Simulation summary

Within HSEsol, SrNa2As2 (I4/mmm, tetragonal) is found to have an E_form of -0.70 eV per atom.
Within r²SCAN+rVV10, Cs3AuPbGe3 (P21/m) is found to have an E_form of -0.33 eV per atom.